First-principles data

At the r2SCAN level, rhombohedral Cd2Zn3SSe4 in R3m shows a theoretical band-gap energy of 1.33 eV.
According to r²SCAN+rVV10, hexagonal MgGeO2 in P6_3mc has a theoretical band-gap energy of 1.66 eV.
At the vdW-DF3-opt1 level, tetragonal KAg2PTe4 in I-42m shows a theoretical band-gap energy of 0.24 eV.
At the GW (G0W0@r²SCAN) level, tetragonal Rb6Au4BrCl in I4/mmm shows a theoretical band-gap energy of 2.26 eV.
According to HSE06, orthorhombic NbTiN2 in Pmc2_1 has a theoretical band-gap energy of 0.00 eV.
At the EV93 level, trigonal InCdBiCl6 in P312 shows a theoretical band-gap energy of 3.52 eV.
According to PBEsol+U, stannite Cu2ZnSiTe4 (+1.5% uniaxial deformation along [110], cell otherwise fixed) has a theoretical band-gap energy of 0.31 eV. In the lab, unstrained Cu2ZnSiTe4 (tetragonal, I-42m) shows a band gap of 1.47 eV.
According to HSE06, orthorhombic SrTiO3 in Imma has a theoretical band-gap energy of 3.38 eV. As measured, SrTiO3 (cubic perovskite, Pm-3m) has a band gap of 3.1 eV.